r2SCAN meta-GGA predicts that a Pt_{Sn} center in chalcopyrite ZnSnP2 (I-42d, tetragonal) (1 out of 10) has a substitution energy E_sub of 1.19 eV. HSE06 hybrid DFT predicts that a Va_{V}^0 center (site 2 of 2) in Mn1 Si2 V5 (P-4m2, tetragonal) (relative to the pure elements, supercell of 32 atoms) (remark: doubtful: it includes the strain energy of another functional's geometry) has a formation energy of 3.43 eV. PET-OMat-S (machine-learned potential) gives the (110) surface of TiRuRhZn (F-43m) (4.3 Å film) an E_surf of 1.89 J m-2. optB86b-vdW gives Li2Cu2TeO6 (C2/m) a largest on-site spin moment of 0.533 Bohr magnetons. SOGGA gives Ni3 Ru1 Si4 Ti4 (Pm, monoclinic) a DOS within ~0.4 eV of E_F of 0.700 states/eV per atom. BEEF-vdW gives a Va_{Ir}^0 center in Ca2 Cu1 Ir1 N1 (P4/mmm, tetragonal) (calculated in a cell of 30 atoms) a DOS within ~0.4 eV of E_F of 0.390 states/eV per atom. DFT (PBEsol) predicts that a sheet of Ge2AlTaO6 has a calculated maximum gap around the Fermi energy of 2.743 eV and a calculated electronic gap between occupied and empty levels of 2.743 eV. DFT (PBEsol) predicts that a thin (110)-oriented layer of Al1 Mo1 Ti2 (slab thickness of about 14 Å) has a unit-cell parameter a of 4.556 angstrom, a b-axis lattice constant of 6.041 angstrom, an avg. NN distance r_NN of 2.669 angstrom and a z_max − z_min of the atomic positions of 11.53 angstrom. HSE06 hybrid DFT predicts that Rh2AgCu3 (P4/mmm) has a DOS within ~0.4 eV of E_F of 0.477 states/eV per atom, a spin polarization around the Fermi energy of -50.40 % and a largest on-site spin moment of 1.142 Bohr magnetons. WC predicts that the (100) face of Ge2 Hf1 Ni2 (I4/mmm, tetragonal) (7.6 Å thick film) has an E_vac − E_F of 4.63 eV. HSE06 hybrid DFT predicts that a C_{N}^0 center in C1 N3 S3 Sc8 (R-3m, rhombohedral) (calculated in a cell of 60 atoms) has a DOS within ~0.4 eV of E_F of 0.260 states/eV per atom. r2SCAN meta-GGA gives a Va_{Rh}^0 center (4-fold site) in Au1 Ga4 La2 Rh3 (P-4m2, tetragonal) (calculated in a cell of 30 atoms) a DOS within ~0.4 eV of E_F of 0.653 states/eV per atom. DFT (PBEsol) gives the (010) face of ordered In0.75Ga0.25P0.75Sb0.25 (Amm2, orthorhombic) (20.9 Å thick film) an E_surf of 0.71 J m-2. AM05 gives Ca2 Sc3 Se6 (C2/m, monoclinic) a DOS within ~0.4 eV of E_F of 0.358 states/eV per atom. r2SCAN meta-GGA predicts that the (100) face of P2 Ru2 Tb1 (I4/mmm, tetragonal) (6.0 Å thick film) has an E_surf of 1.97 J m-2. r2SCAN meta-GGA predicts that a Zn_{i}^0 center in Co2 Sc3 Zn3 (P-62m, hexagonal) (calculated in a cell of 24 atoms) has a DOS within ~0.4 eV of E_F of 0.720 states/eV per atom.